Computed values

WC gives TiNiSi (P-62m, No. 189) (remark: doubtful: it includes the strain energy of another functional's geometry) a ΔHf of -0.7 eV per atom. DFT (PBE) predicts that CoCuInSb (Pmn2₁, No. 31) has a ΔHf of 0.0 eV per atom. PET-OMat-S+D3(BJ) (machine-learned potential) predicts that HfSnS₂Se₂ (Pm, No. 6) has a ΔHf of -0.9 eV per atom. MS2 predicts that ordered AlP₀.₇₅As₀.₂₅ (Amm2, No. 38) has a ΔHf of -0.7 eV per atom. DFT (PBEsol) gives ordered Ba₁.₅Sr₀.₅HgBi₂ (Cm, No. 8) a ΔHf of -0.7 eV per atom. DFT (r2SCAN) predicts that LiAgCl₂ (Pmmn, No. 59) (remark: doubtful: it includes the strain energy of another functional's geometry) has a ΔHf of -1.3 eV per atom. PET-OMAD-S+D3(BJ) (machine-learned potential) predicts that In2Al3As5 (Imm2) has a ΔHf of -0.3 eV per atom. DFT (PBE) predicts that Cs₂GaBSe₆ (P2₁, No. 4) has a ΔHf of -0.7 eV per atom. DFT (LDA) predicts that delafossite PdCoO2 (R-3m) has a ΔHf of -1.2 eV per atom. DFT (PBE) predicts that sodium germanate (Cmc2₁, No. 36) has a ΔHf of -1.8 eV per atom. DFT (PBE) predicts that nickel monosilicide (Pmmn, No. 59) (remark: doubtful: it includes the strain energy of another functional's geometry) has a ΔHf of -0.4 eV per atom. Experimentally, NiSi (Pnma) has a formation enthalpy of -85.3 kJ/mol, or -0.442 eV/atom (298 K). DFT (PBE) predicts that ordered HfMo₀.₅W₀.₅O₅ (Cm, No. 8) (remark: doubtful: it includes the strain energy of another functional's geometry) has a ΔHf of -2.6 eV per atom. optB88-vdW gives ordered CdS₀.₇₅Se₀.₂₅ (Cm, No. 8) a ΔHf of -0.7 eV per atom. rSCAN gives Al4BP5 (Cm) (remark: doubtful: it includes the strain energy of another functional's geometry) a ΔHf of -0.6 eV per atom. rev-vdW-DF2 predicts that a two-dimensional (2D) nanosheet of ordered Hf₀.₇₅Zr₀.₂₅S₁.₂₅Se₀.₇₅ (Pm, No. 6) (1 layer) (remark: doubtful: it includes the strain energy of another functional's geometry) has a ΔHf of -1.6 eV per atom. PET-OMat-S+D3(BJ) (machine-learned potential) gives Y2ScAlN4 (I4/mmm) a ΔHf of -1.6 eV per atom.